Simulation summary

Formula & Case & Method & Result \\
\hline
solid Ga(PMe3)ClH2 & crystal of discrete molecules, P21, 2 f.u. per primitive cell & rev-vdW-DF2 & mean r(Ga–Cl) 2.297 Å; mean r(Ga–P) 2.405 Å; shortest intermolecular Cl···H distance 2.66 Å; shortest intermolecular hydrogen–hydrogen contact distance 2.50 Å; shortest intermolecular Cl···C distance 3.70 Å; shortest intermolecular Ga···Cl distance 3.91 Å \\
solid Ga2(NHtBu)2Cl4 & molecular solid, P21/c, 2 f.u. per primitive cell & rev-vdW-DF2 & mean r(Ga–Cl) 2.178 Å; mean r(Ga–N) 1.998 Å; shortest intermolecular Cl···H distance 2.51 Å; shortest intermolecular hydrogen–hydrogen contact distance 2.27 Å; shortest intermolecular C···H distance 2.99 Å \\
solid Ga2(OSiMe3)2Cl4 & molecular solid in P21/c, primitive cell of 2 formula units, assumed to pack like the corresponding aluminum compound & rev-vdW-DF2 & mean r(Ga–Cl) 2.149 Å; mean r(Ga–O) 1.914 Å; mean bridged Ga-Ga distance 2.859 Å; shortest intermolecular Cl···H distance 2.79 Å; shortest intermolecular Cl···C distance 3.65 Å; shortest intermolecular Cl···Si distance 4.12 Å \\
solid Ga(iPr-amd)2Cl & molecular solid, C2/c, 2 f.u. per primitive cell & rev-vdW-DF2 & mean r(Ga–Cl) 2.233 Å; mean r(Ga–N) 2.060 Å; shortest intermolecular Cl···H distance 2.77 Å; shortest intermolecular carbon–carbon contact distance 3.34 Å; shortest intermolecular hydrogen–hydrogen contact distance 2.22 Å; shortest intermolecular Ga···C distance 4.34 Å \\
solid Ga(py)Cl3 & molecular solid, P21/c, 4 f.u. per primitive cell & rev-vdW-DF2 & mean r(Ga–Cl) 2.181 Å; mean r(Ga–N) 1.987 Å; shortest intermolecular Cl···H distance 2.67 Å; shortest intermolecular Cl···N distance 3.37 Å; shortest intermolecular Cl···C distance 3.48 Å; shortest intermolecular Ga···Cl distance 4.12 Å \\
solid Ga(dmae)2Cl & molecular crystal, space group Pna21, 4 formula units per primitive cell, an ordered model of a disordered crystal & rev-vdW-DF2 & mean r(Ga–Cl) 2.282 Å; mean r(Ga–O) 1.871 Å; mean r(Ga–N) 2.159 Å; shortest intermolecular hydrogen–hydrogen contact distance 2.04 Å; shortest intermolecular O···H distance 2.38 Å; shortest intermolecular Cl···H distance 2.76 Å \\